Formula; System; Functional; Remark; Result
α-cristobalite SiO₂(101) with 4.9 Q3 silanols (single Si-OH) per nm²; "reaction O-Si(OEt)3* → O-Si(OH)(OEt)2* + CH2=CH2 (alkene elimination; following O-H* + Si(OEt)4 → O-Si(OEt)3* + EtOH; the grafted Si is bonded to one O of the surface), 1.63 nm² supercell"; ωB97M-V//r2SCAN+rVV10 with a CCSD(T) cluster correction; not checked against measurements; "activation barrier 2.47 eV; reverse barrier (from the adsorbed products) 1.87 eV"
Si(100)-(2×1) with a monolayer of hydrogen (one H on every dimerized Si); reaction Si-H* + AlMe2Cl → Si-AlMeCl* + CH4 (ligand exchange on a hydrogen-ended surface), cell area 1.18 nm²; RPBE//r2SCAN+rVV10; not checked against measurements; "activation barrier (from the adsorbed state) 1.16 eV; transition-state energy (relative to the separated reactants) 1.35 eV; reverse barrier (from the adsorbed products) 1.49 eV; overall barrier (largest rise from any state to a later one, desorption included) 1.35 eV"